{"compound": "reaction AlH3(N(CH3)3)* → AlH2(N(CH3)3)* + H* on Al-terminated θ-CuAl2(001) precovered with 2.2 acac per nm²", "system": "1.83 nm² cell, acac: acetylacetonate", "method": "optB88-vdW//rev-vdW-DF2", "remark": "the same calculation in rev-vdW-DF2 missed its lab check on clean surfaces' barriers; the surface itself rearranges; the layer rearranges into a higher form than its reference, and a lower one may exist; the layer has a lower arrangement that the search missed; the barrier may be too high, as the path starts above the reactants' lowest state", "E_TS − E_IS, with the adsorbed reactant as initial state [eV]": 1.41}
{"compound": "the reaction SiHI* → SiH* + I* on Si-terminated NbSi2(10-12)", "method": "RPBE//rev-vdW-DF2", "remark": "the saddle is mainly another motion than the bond's breaking", "E_TS − E_IS, with the adsorbed reactant as initial state [eV]": 0.58}
{"compound": "reaction Ir(CH3NC(CH2)NCH3)* → Ir* + CH3NC(CH2)NCH3* on Si-terminated IrSi(011) (axes b < a < c)", "method": "r2SCAN+rVV10//rev-vdW-DF2", "remark": "the same calculation in rev-vdW-DF2 missed its lab check", "E_TS − E_IS, with the adsorbed reactant as initial state [eV]": 1.17}
{"compound": "the reaction Mo((CH3)3CN)2(N(CH3)2)2* → Mo(CH3C(CH2)(CH3)N)((CH3)3CN)(N(CH3)2)2* + H* on Mo(110) precovered with 2.3 (CH3)3CN per nm²", "system": "1.75 nm² cell", "method": "RPBE//rev-vdW-DF2", "remark": "the reactant is unbound in this method, so this means little", "E_TS − E_IS, with the adsorbed reactant as initial state [eV]": 0.65}
{"compound": "BN* → B* + N* on Ir(211)", "method": "RPBE//rev-vdW-DF2", "remark": "the barrier may be too low, as DFT didn't follow the whole path", "E_TS − E_IS, with the adsorbed reactant as initial state [eV]": 1.23}
{"compound": "the reaction cyclo[CCCHCHCH]* → CCHCHCHC* on Al/Sc-terminated Al3Sc(111)", "method": "RPBE//rev-vdW-DF2", "E_TS − E_IS, with the adsorbed reactant as initial state [eV]": 1.07}
{"compound": "the reaction cyclo[C(CH2CH3)(SiI2)CHCHCHCH]* → (EtCp)* + SiI2* on Ru/Si-terminated CsCl-type RuSi(110)", "method": "RPBE//rev-vdW-DF2", "E_TS − E_IS, with the adsorbed reactant as initial state [eV]": 1.22}
{"compound": "the reaction CH3CH(CH)NC(CH3)NCH(CH3)CH3* → CH3CH(CH)NC(CH3)NCH(CH2)CH3* + H* on Co(0001)", "method": "RPBE//rev-vdW-DF2", "E_TS − E_IS, with the adsorbed reactant as initial state [eV]": 0.95}
{"compound": "H-transfer step from adsorbed CH₂NH₂ to the W(110) surface, CH₂NH₂* → CHNH₂* + H*", "method": "optB88-vdW//rev-vdW-DF2", "remark": "the same calculation in rev-vdW-DF2 missed its lab check", "E_TS − E_IS, with the adsorbed reactant as initial state [eV]": 0.56}
{"compound": "RhCl(CO)₂* → Rh(CO)₂* + Cl* on Rh(111) precovered with 3.0 Cl/nm²", "system": "slab area 1.01 × 10⁻¹⁴ cm² per cell", "method": "rev-vdW-DF2", "remark": "this method missed its lab check on clean surfaces' barriers", "E_TS − E_IS, with the adsorbed reactant as initial state [eV]": 0.45, "E_TS relative to the gas-phase reactant [eV]": -3.00, "ΔE_TS relative to the clean surface (gas-phase reference for both) [eV]": 0.34}
{"compound": "CH₃CH(CH₂)NCHCNCCH₂* → CH₃CH(CH₂)NCHCNC* + CH₂* over Ni-terminated δ-Ni₂Si (100) (b < a < c)", "method": "RPBE//rev-vdW-DF2", "E_TS − E_IS, with the adsorbed reactant as initial state [eV]": 1.64}
{"compound": "dissociation of adsorbed CCHCHC into 2 adsorbed CHC on the Al/Ir-terminated IrAl(110) surface", "method": "optB88-vdW//rev-vdW-DF2", "remark": "the same calculation in rev-vdW-DF2 missed its lab check", "E_TS − E_IS, with the adsorbed reactant as initial state [eV]": 1.77}
{"compound": "decomposition of adsorbed CH₂CH to adsorbed CH₂ and CH over the Mo/N-terminated (001) surface of β-Mo₂N", "method": "optB88-vdW//rev-vdW-DF2", "remark": "the same calculation in rev-vdW-DF2 missed its lab check", "E_TS − E_IS, with the adsorbed reactant as initial state [eV]": 0.74}
{"compound": "the reaction CH3C* → CH3* + C* on Al-terminated Al3Ti(110)", "method": "rev-vdW-DF2", "remark": "this method missed its lab check", "E_TS − E_IS, with the adsorbed reactant as initial state [eV]": 1.78}
{"compound": "reaction AlH2(EtCp)* → AlH2* + (EtCp)* on Al/Ni-terminated NiAl(110)", "method": "optB88-vdW//rev-vdW-DF2", "remark": "the same calculation in rev-vdW-DF2 missed its lab check; the saddle has no imaginary mode on a rigid slab; the barrier may be far too high, as the path may not begin at the reactant's lowest pose; DFT didn't follow the whole path; the saddle is mainly another motion than the bond's breaking", "E_TS − E_IS, with the adsorbed reactant as initial state [eV]": 0.72, "E_TS relative to the gas-phase reactant [eV]": -1.45}
{"compound": "splitting of surface-bound SiI₂OC(CH₃)(CHC(CH₃)(O)) into surface-bound acac and SiI₂ fragments on the NiSi₂(111) slab terminated by silicon", "system": "acac: acetylacetonate", "method": "optB88-vdW//rev-vdW-DF2", "remark": "the same calculation in rev-vdW-DF2 missed its lab check; a reactant or product has no intact minimum; further bonds break past the saddle", "E_TS − E_IS, with the adsorbed reactant as initial state [eV]": 1.42}
{"compound": "*SiF₃I → *SiF₂I + *F on Mo₃Si(110) (Si-terminated)", "method": "RPBE//rev-vdW-DF2", "remark": "DFT didn't follow the whole path; the reactant is unbound in this method, so this means little", "E_TS − E_IS, with the adsorbed reactant as initial state [eV]": 0.96}
{"compound": "decomposition of chemisorbed or physisorbed SiH₂CH₂CHCH₂ to surface-bound SiHCH₂CHCH₂ and H on Co/Si-terminated CoSi₂(110)", "method": "r2SCAN+rVV10//rev-vdW-DF2", "remark": "the same calculation in rev-vdW-DF2 missed its lab check", "E_TS − E_IS, with the adsorbed reactant as initial state [eV]": 0.20}
{"compound": "reaction (EtCp)* → cyclo[C(CHCH3)CHCHCHCH]* + H* on Al/Co-terminated CoAl(110)", "method": "rev-vdW-DF2", "remark": "this method missed its lab check", "E_TS − E_IS, with the adsorbed reactant as initial state [eV]": 0.25}
{"compound": "C–H bond cleavage of C5H6* to C5H5* and H* over Al-terminated RuAl(100)", "method": "optB88-vdW//rev-vdW-DF2", "remark": "the same calculation in rev-vdW-DF2 missed its lab check", "E_TS − E_IS, with the adsorbed reactant as initial state [eV]": 0.78, "E_TS relative to the gas-phase reactant [eV]": -0.79}
{"compound": "reaction Ta((CH3)3CN)(N(CH3)2)* → Ta(N(CH3)2)* + (CH3)3CN* on N-terminated ε-TaN(10-11)", "method": "rev-vdW-DF2", "remark": "this method missed its lab check; the saddle has no imaginary mode on a rigid slab", "E_TS − E_IS, with the adsorbed reactant as initial state [eV]": 0.99}
{"compound": "SiH₃F* dissociation to SiH₃* + F* over the hexagonal MoSi₂(10-11) surface with Si termination", "method": "rev-vdW-DF2", "remark": "this method missed its lab check", "E_TS − E_IS, with the adsorbed reactant as initial state [eV]": 0.79, "E_TS relative to the gas-phase reactant [eV]": 0.52}
{"compound": "dissociation of SiHBr* into SiH* and Br* on the Si-terminated TiSi(210) surface (lattice parameters b < c < a)", "method": "RPBE//rev-vdW-DF2", "E_TS − E_IS, with the adsorbed reactant as initial state [eV]": 0.18}
{"compound": "the reaction H2* → 2 H* on Ru(0001) precovered with 2.0 CH2CHCHCH2 per nm²", "system": "1.02 nm² cell", "method": "rev-vdW-DF2", "remark": "this method missed its lab check on clean surfaces' barriers; an adsorbed state may be short-lived", "E_TS − E_IS, with the adsorbed reactant as initial state [eV]": 0.04}
{"compound": "the reaction Ti(NH2)Cl2* → TiCl2* + NH2* on N/Ti-terminated TiN(100)", "method": "r2SCAN+rVV10//rev-vdW-DF2", "remark": "the same calculation in rev-vdW-DF2 missed its lab check", "E_TS − E_IS, with the adsorbed reactant as initial state [eV]": 1.24}
{"compound": "*SiClF₂ → *SiF₂ + *Cl on TaSi₂(10-12) (Si-terminated)", "method": "rev-vdW-DF2", "remark": "this method missed its lab check", "E_TS − E_IS, with the adsorbed reactant as initial state [eV]": 0.22}
{"compound": "the reaction CNH2* → CNH* + H* on Si-terminated C49-TiSi2(021) (axes a < c < b)", "method": "rev-vdW-DF2", "remark": "this method missed its lab check", "E_TS − E_IS, with the adsorbed reactant as initial state [eV]": 1.04}
{"compound": "SiCl₂F₂* -> SiCl₂F* + F* on PtSi(011) with Si termination, in the b < a < c setting", "method": "rev-vdW-DF2", "remark": "this method missed its lab check", "E_TS − E_IS, with the adsorbed reactant as initial state [eV]": 0.80, "E_TS relative to the gas-phase reactant [eV]": 0.48}
{"compound": "H-transfer step from adsorbed CH₃C(O)NCH₂ to the Ni(111) surface, CH₃C(O)NCH₂* → CH₃C(O)NCH* + H*", "method": "rev-vdW-DF2", "remark": "this method missed its lab check", "E_TS − E_IS, with the adsorbed reactant as initial state [eV]": 0.68, "E_TS relative to the gas-phase reactant [eV]": -1.50}
{"compound": "formation of AlF* and CH₃CH(CH₂)CH₃* from Al(CH₃CH(CH₂)CH₃)F* on the Al-terminated (110) facet of γ-phase TiAl", "method": "optB88-vdW//rev-vdW-DF2", "remark": "the same calculation in rev-vdW-DF2 missed its lab check; the top lies below the separated reactants or products", "E_TS − E_IS, with the adsorbed reactant as initial state [eV]": 0.53}
{"compound": "reaction H2* → 2 H* on Si-terminated ZrSi2(021) (axes c < a < b)", "method": "rev-vdW-DF2", "remark": "this method missed its lab check", "E_TS − E_IS, with the adsorbed reactant as initial state [eV]": 0.32, "E_TS relative to the gas-phase reactant [eV]": 0.18}
{"compound": "decomposition of chemisorbed or physisorbed CH₂CCHCCH to surface-bound CH₂CCHCC and H on Al/Rh-terminated RhAl(110)", "method": "rev-vdW-DF2", "remark": "this method missed its lab check", "E_TS − E_IS, with the adsorbed reactant as initial state [eV]": 1.17, "E_TS relative to the gas-phase reactant [eV]": -2.14}